ordered Na0.5Li1.5S in No. 26 by r2SCAN+rVV10 -> ΔE_f -1.4 eV per atom
BeNiF6 in No. 148 by DFT-r2SCAN -> ΔE_f -2.2 eV per atom